formula & symmetry & theory & remark & ΔE_mix vs. Fm3̄m Al and Fm3̄m In [meV atom⁻¹] \\
\hline
AlIn & P4/mmm & PBE+D3(BJ) & doubtful: the cell and its end members may not have kept one structure & 190.5 \\
AlIn₃ & Pm3̄m & TPSS & doubtful: the cell and its end members may not have kept one structure & 126.9 \\
Al₃In & Pm3̄m & MACE-MPA-0 (machine-learned potential) & - & 145.5 \\